Simulation summary

r²SCAN gives BaSrTa₂N₂Se₄ (I4mm) a theoretical minimum direct energy gap of 0.331 eV.
B3LYP predicts that HgInPS (R3m) has a theoretical minimum direct energy gap of 0.982 eV.
GW (G0W0 from PBE) gives Sr2NCl (P63/mmc) a theoretical minimum direct energy gap of 3.082 eV.
HSE06 gives wolframite-type scandium tantalate (P2/c) (+2% uniaxial strain along [100], other dimensions held) a theoretical minimum direct energy gap of 5.679 eV.
PBEsol gives CsC (Immm) a theoretical minimum direct energy gap of 3.046 eV.
AM05 gives Cs₂Te (cesium telluride) (Fm3̄m) a theoretical minimum direct energy gap of 2.381 eV. In the lab, Cs2Te (Pnma) shows a band gap of 3.3 eV.
evGW0@r²SCAN predicts that Hf₂GeN₄ (P3̄m1) has a theoretical minimum direct energy gap of 1.416 eV.
GFN1-xTB (tight binding) gives ramsdellite titanium dioxide (+1.2% biaxial strain in the (100) plane) a theoretical minimum direct energy gap of 2.044 eV. When unstrained TiO2 (anatase, I41/amd) is measured, the smallest direct gap is 3.5 eV.